Calculated properties

## monoclinic Al3ScYN5 (Cm)
revTPSS results
remark: doubtful: it includes the strain energy of another functional's geometry
mixing enthalpy with respect to I4/m YSc4N5 and I4/m YAl4N5: 49.75 meV per atom